compound  symmetry  case  theory  remark  result
AgInSeS  #9  sulfur vacancy (V(S))  HSE06 hybrid DFT  -  (2+/0) transition level above the valence band 0.42 eV; (2+/0) transition level below the conduction band 0.80 eV
α-quartz SiO2  P3221  vacancy of O next to a vacancy of O  HSE06 hybrid DFT  at or just beyond a band edge in HSE06  (1−/2−) double acceptor level above the valence band 7.91 eV; (1−/2−) double acceptor level below the conduction band -0.13 eV